Calculated properties

Q: What does r2SCAN give for interstitial Au diffusion in Ta2C (tantalum hemicarbide) [No. 164]?
A: The net atomic charge of Au from Bader analysis, lowest-energy state is -1.74 e, the Au magnetic moment in the lowest-energy configuration is 0 Bohr magnetons, the ground-state relaxation volume is 22.6 Å^3 and the closest Au-Ta contact in the lowest-energy structure is 2.37 Å.

Q: What does r2SCAN give for amorphous TiB2 with one added Au atom (largest-void insertion with ionic relaxation, mean of the per-site values) (remark: a learned potential made the glass)?
A: The Bader effective charge of Au at the easiest hop's saddle, positive for electron loss is -0.83 e, the Bader volume of Au at the transition state of the easiest hop is 19.2 Å^3, the magnetic moment of Au at the saddle point of the lowest-barrier hop is 0 Bohr magnetons and the nearest-neighbour distance of Au at the saddle point of the lowest-barrier hop is 2.12 Å.